Simulation summary

ReCuBa$_{2}$O$_{6}$ in #166
functional: DFT-r2SCAN
m*$_{DOS}$ (electrons): 3.9 m₀
effective density of states in the conduction band at room temperature: 1.9e+20 cm^-3
energy separation between the two lowest conduction bands: 0.10 eV
hole mass: 2.4 m₀
m*$_{DOS}$,h: 6.9 m₀
valence band effective density of states N$_{v}$ at room temperature: 4.5e+20 cm^-3

YPt2GaGe in P4/nmm
functional: DFT-r2SCAN
E$_{form}$: -1.01 eV per atom

RhSr$_{2}$N$_{2}$ in #139
functional: DFT-r2SCAN
average Bader charge of Sr: 1.46 e
average Bader charge of Rh: 0.00 e
average Bader charge of N: -1.46 e

HfFe6Ge4Si2 in P6/mmm
functional: DFT-HSE06
calculated E$_{gap}$: 0.00 eV

Pd$_{2}$MnMg in #139
functional: DFT-r2SCAN
density of states at the Fermi level: 0.27 per eV per atom

Os$_{2}$ThGe$_{2}$ in #139
functional: DFT-r2SCAN
Th-6d N(E$_{F}$) per eV per Th atom: 0.52
Th-5f N(E$_{F}$) per eV per Th atom: 0.28
Os-5d N(E$_{F}$) per eV per Os atom: 0.53
Ge-4s N(E$_{F}$) per eV per Ge atom: 0.025
Ge-4p N(E$_{F}$) per eV per Ge atom: 0.15

ordered Hf$_{2}$In$_{0.5}$Al$_{0.5}$ in #12
functional: DFT-r2SCAN
E$_{form}$: -0.24 eV per atom

Al$_{7}$Ir$_{4}$Ca$_{3}$ in #12
functional: DFT-r2SCAN
Im ε$_{inter}$ at ħω = 3 eV: 11
Im ε$_{inter}$ at ħω = 5 eV: 5.8

orthorhombic Cu$_{2}$GeSe$_{3}$
functional: DFT-r2SCAN
Im ε$_{inter}$ at ħω = 0.5 eV: 9.8
Im ε$_{inter}$ at ħω = 0.75 eV: 9.9
Im ε$_{inter}$ at ħω = 1 eV: 8.9
Im ε$_{inter}$ at ħω = 1.25 eV: 8.2
Im ε$_{inter}$ at ħω = 1.5 eV: 8.2
Im ε$_{inter}$ at ħω = 2 eV: 5.0

CsBe$_{2}$BO$_{3}$F$_{2}$ in #155
functional: DFT-r2SCAN
band gap pressure coefficient: 155 meV/GPa
calculated band-gap deformation potential dE_g/d ln V: -6.54 eV
calculated a$_{V}$ (lowest direct gap): -6.75 eV
bulk modulus B: 42.3 GPa

Co$_{3}$Hf$_{2}$Si$_{5}$ in #36
functional: DFT-r2SCAN
5d orbital population per Hf atom (occupied states): 3.3
occupied Hf 5d band centre relative to E$_{F}$: -3.43 eV
3d orbital population per Co atom (occupied states): 8.0
occupied Co 3d band centre relative to E$_{F}$: -2.33 eV
3p orbital population per Si atom (occupied states): 2.8
occupied Si 3p band centre relative to E$_{F}$: -4.52 eV

quadruple perovskite Cr$_{4}$Cu$_{3}$LaO$_{12}$
functional: r2SCAN+U
nearest-neighbour bond length d(Cu–O): 1.89 Å
nearest-neighbour bond length d(Cr–O): 1.96 Å
nearest-neighbour bond length d(La–O): 2.60 Å

Al$_{3}$AgLa$_{2}$ in #69
functional: DFT-r2SCAN
Im ε$_{inter}$ at ħω = 0.5 eV: 49
Im ε$_{inter}$ at ħω = 0.75 eV: 32
Im ε$_{inter}$ at ħω = 1 eV: 28
Im ε$_{inter}$ at ħω = 1.25 eV: 25
Im ε$_{inter}$ at ħω = 1.5 eV: 17
Im ε$_{inter}$ at ħω = 2 eV: 16

MnAl(HPO$_{4}$)$_{2}$(OH)·6H$_{2}$O in #2
functional: r2SCAN+U+rVV10
net spin moment: 0.15 Bohr magnetons per atom

In$_{3}$ZnSc$_{12}$ in #123
functional: DFT-r2SCAN
Sc-3d N(E$_{F}$) per eV per Sc atom: 0.82
Zn-3d N(E$_{F}$) per eV per Zn atom: 0.014
In-5s N(E$_{F}$) per eV per In atom: 0.004
In-5p N(E$_{F}$) per eV per In atom: 0.16

CuPt$_{9}$Ti$_{2}$ in #123
functional: DFT-r2SCAN
elastic tensor component C$_{11}$: 354 GPa
elastic tensor component C$_{12}$: 198 GPa
elastic tensor component C$_{13}$: 202 GPa
elastic tensor component C$_{33}$: 346 GPa
elastic tensor component C$_{44}$: 118 GPa
elastic tensor component C$_{66}$: 115 GPa

MgCaBa$_{2}$ in #99
functional: DFT-r2SCAN
L*: 80
a* value: 1
CIELAB yellow-blue coordinate b*: 8
CIE 1976 a,b chroma: 8

TiCoBa$_{2}$O$_{6}$ in #12
functional: r2SCAN+U
nearest-neighbour bond length d(Ti–O): 1.84 Å
nearest-neighbour bond length d(Co–O): 1.85 Å
nearest-neighbour bond length d(Ba–O): 2.84 Å

Rb2KCoF6 in C2/m
functional: r2SCAN+U shifted to the HSE06 gap
photon energy at which the direct absorption coefficient reaches 1 μm⁻¹: 4.29 eV
calculated blueshift of the absorption onset from the bandgap: 0.10 eV
photon energy at which the direct absorption coefficient reaches 10 μm⁻¹: 5.50 eV
absorption coefficient at 589 nm from direct transitions: 0.00 per μm
ideal solar cell efficiency η (thickness L = 0.5 μm, direct absorption): 0.0 %

Ca$_{4}$SiN$_{4}$ in #2
functional: DFT-r2SCAN
hull distance: 20 meV/atom
cohesive energy: 4.81 eV per atom
mass density: 3.12 g/cm^3

C$_{18}$H$_{14}$N$_{4}$O$_{6}$Zn in #2
functional: r2SCAN+rVV10
3d orbital population per Zn atom (occupied states): 10
occupied Zn 3d band center relative to the valence band maximum: -4.69 eV
2p orbital population per C atom (occupied states): 2.6
occupied C 2p band center relative to the valence band maximum: -5.50 eV
2p orbital population per O atom (occupied states): 4.7
occupied O 2p band center relative to the valence band maximum: -4.17 eV

RbFrH$_{2}$Cl$_{4}$ in #97
functional: r2SCAN+rVV10
nearest-neighbour bond length d(H–Cl): 1.56 Å
nearest-neighbour bond length d(Fr–Cl): 3.50 Å
nearest-neighbour bond length d(Rb–Cl): 3.50 Å

C$_{18}$H$_{28}$N$_{4}$O$_{2}$S$_{2}$Si in #2
functional: r2SCAN+rVV10
elastic tensor component C$_{45}$: 0.1 GPa
elastic tensor component C$_{46}$: -1.9 GPa
elastic tensor component C$_{56}$: 0.2 GPa

Mo$_{2}$CuCaBa$_{2}$F$_{14}$ in #15
functional: r2SCAN+U
spin splitting between the valence band edges: 1.36 eV
absolute difference between majority- and minority-spin CBM energies: 3.53 eV

Au$_{2}$Na$_{6}$O in #225
functional: DFT-r2SCAN
electron count per formula unit in the interstitial region: 0.41

CrP$_{2}$ in #12
functional: DFT-r2SCAN
plasma frequency ω$_{p}$: 2.20 eV
rms band velocity at the Fermi level: 3.40 ×10⁵ m/s
ρ·λ: 36.6 ×10⁻¹⁶ Ω m²
lowest plasma frequency ω$_{p}$: 1.51 eV
largest principal value of ω$_{p}$: 3.03 eV
product of bulk resistivity and mean free path (ρ$_{0λ}$) along the optimal axis: 20.4 ×10⁻¹⁶ Ω m²

In$_{2}$BiLaTe$_{4}$ in #10
functional: r2SCAN+rVV10
elastic tensor component C$_{11}$: 58.4 GPa
elastic tensor component C$_{12}$: 14.8 GPa
elastic tensor component C$_{13}$: 25.6 GPa
elastic tensor component C$_{22}$: 57.8 GPa
elastic tensor component C$_{23}$: 23.2 GPa
elastic tensor component C$_{33}$: 40.3 GPa

PdMg$_{6}$O$_{8}$ in #225
functional: DFT-r2SCAN
band gap pressure coefficient: 3.8 meV/GPa
calculated band-gap deformation potential dE_g/d ln V: -0.56 eV
calculated a$_{V}$ (lowest direct gap): -0.56 eV
bulk modulus B: 147 GPa

K$_{2}$GeSeS$_{2}$ in #2
functional: r2SCAN+rVV10
VB1–VB2 splitting: 0.00 eV

KNaAgCl3 in P21/m
functional: r2SCAN+rVV10
Bader volume averaged over K sites: 20.9 Å^3
Bader volume averaged over Na sites: 9.1 Å^3
Bader volume averaged over Ag sites: 20.5 Å^3
Bader volume averaged over Cl sites: 32.8 Å^3

Ga$_{11}$AuBa in #12
functional: DFT-r2SCAN
E$_{form}$: -0.10 eV per atom

FePuGeH$_{2}$ in #63
functional: DFT-r2SCAN
E$_{form}$: -0.43 eV per atom